NiCl2(10-14) facet, reaction Ni* + Cl* + CH3COOH(g) → Ni(CH3COO)* + HCl(g) at a top Ni atom (originally bonded to 5 Cl), surface area of 1.44 nm² per cell by HSE06-D3(BJ)//r2SCAN+rVV10 (remark: not checked against measurements) → energy change on ligand uptake 0.38 eV
(0001)-oriented β-Si3N4 with a mixed surface termination of F (6.0 per nm²) and NH (6.0 per nm²), reaction Si* + F* + HI(g) → SiI* + HF(g) at a top Si atom (originally bonded to 3 N and 1 F), surface area of 1.50 nm² per cell by ωB97M-V//r2SCAN+rVV10 (remark: not checked against measurements) → energy change on ligand uptake 0.84 eV
InF3(01-12) facet, reaction In(Me2amd)2* + F* + H(Me2amd)(g) → In(Me2amd)3* + HF(g) (Me2amd = N,N'-dimethylacetamidinate) at a top In atom (originally bonded to 6 F), surface area of 1.17 nm² per cell by rev-vdW-DF2//r2SCAN+rVV10 (remark: not checked against measurements; a state may be metastable; crowded by its periodic images) → energy change on ligand uptake 0.28 eV
GaF3(01-12) slab at its fivefold-coordinated site, reaction Ga(Me2amd)* + F* + H(Me2amd)(g) → Ga(Me2amd)2* + HF(g) (Me2amd = N,N'-dimethylacetamidinate) at a top Ga atom (originally bonded to 5 F), surface area of 2.01 nm² per cell by rev-vdW-DF2//r2SCAN+rVV10 (remark: not checked against measurements; a state may be metastable) → energy change on ligand uptake 0.73 eV
MgF2(110) facet, reaction Mg* + F* + HNMe2(g) → Mg(NMe2)* + HF(g) at a top Mg atom (originally bonded to 5 F), surface area of 1.58 nm² per cell by HSE06-D3(BJ)//r2SCAN+rVV10 (remark: not checked against measurements) → energy change on ligand uptake 2.39 eV
α-AlF3(01-12) with one extra AlF3 formula unit, reaction Al* + F* + Sn(acac)2(g) → Al(acac)* + SnF(acac)(g) at the added Al atom (originally bonded to 5 F), surface area of 1.92 nm² per cell by rev-vdW-DF2//r2SCAN+rVV10 (remark: not checked against measurements; a state may be metastable) → energy change on ligand uptake -0.89 eV
am-Al2O3 with 7.2 F per nm² of surface, reaction Al* + F* + Ga(NMe2)3(g) → Al(NMe2)* + GaF(NMe2)2(g) at a top Al atom (originally bonded to 2 O and 2 F), surface area of 1.11 nm² per cell by r2SCAN+rVV10 (remark: not checked against measurements; one patch of a glass that a learned potential made; the surface is metastable, as it has a lower form) → energy change on ligand uptake 0.26 eV
YF3(010), reaction YCl* + F* + SiCl4(g) → YCl2* + SiFCl3(g) at a top Y atom (originally bonded to 8 F), 1.66 nm² cell by HSE06-D3(BJ)//r2SCAN+rVV10 (remark: not checked against measurements) → energy change on ligand uptake -0.43 eV
hexacoordinate site on the (100) face of ScF3, reaction Sc* + F* + CH4(g) → Sc(CH3)* + HF(g) at a top Sc atom (originally bonded to 6 F), surface area of 1.62 nm² per cell by rev-vdW-DF2//r2SCAN+rVV10 (remark: not checked against measurements) → energy change on ligand uptake 2.64 eV
β-PbF2 (111) surface, reaction Pb* + F* + Hacac(g) → Pb(acac)* + HF(g) at a top Pb atom (originally bonded to 7 F), surface area of 1.35 nm² per cell by HSE06-D3(BJ)//r2SCAN+rVV10 (remark: not checked against measurements) → energy change on ligand uptake 0.09 eV
fluorinated rutile SnO2(110) surface with F coverage of 9.3 nm⁻², reaction Sn(hfac)2* + F* + Hhfac(g) → Sn(hfac)3* + HF(g) at a top Sn atom (originally bonded to 5 O and 1 F), surface area of 1.29 nm² per cell by rev-vdW-DF2//r2SCAN+rVV10 (remark: not checked against measurements; a state may be metastable; crowded by its periodic images; sensitive to the slab's thickness) → energy change on ligand uptake 0.24 eV
(110) facet of α-PdCl2, reaction Pd* + TMEDA(g) → Pd(TMEDA)* (TMEDA = tetramethylethylenediamine) at a top Pd atom (originally bonded to 4 Cl), surface area of 1.55 nm² per cell by r2SCAN+rVV10 (remark: not checked against measurements) → energy change on ligand uptake -1.53 eV
β-ZrF4(100) with one added ZrF4 unit, reaction Zr* + F* + Sn(acac)2(g) → Zr(acac)* + SnF(acac)(g) at the added Zr atom (originally bonded to 6 F), surface area of 1.54 nm² per cell by HSE06-D3(BJ)//r2SCAN+rVV10 (remark: not checked against measurements) → energy change on ligand uptake -1.13 eV
ZnF2(110) facet, reaction Zn* + F* + SiH4(g) → ZnH* + SiH3F(g) at a top Zn atom (originally bonded to 5 F), surface area of 1.65 nm² per cell by HSE06-D3(BJ)//r2SCAN+rVV10 (remark: not checked against measurements; a state may be metastable) → energy change on ligand uptake 0.15 eV
HfF4(100) with one added HfF4 unit, reaction Hf* + F* + Zn(C2H5)2(g) → Hf(C2H5)* + ZnF(C2H5)(g) at the added Hf atom (originally bonded to 6 F), surface area of 1.52 nm² per cell by rev-vdW-DF2//r2SCAN+rVV10 (remark: not checked against measurements) → energy change on ligand uptake 1.07 eV
uncovered monoclinic HfO2 (-111), reaction Hf(acac)* + Hacac(g) → Hf(acac)2* + H* (on O) at a top Hf atom (originally bonded to 6 O), surface area of 1.31 nm² per cell by HSE06-D3(BJ)//r2SCAN+rVV10 (remark: not checked against measurements; a state may be metastable; crowded by its periodic images) → energy change on ligand uptake -2.31 eV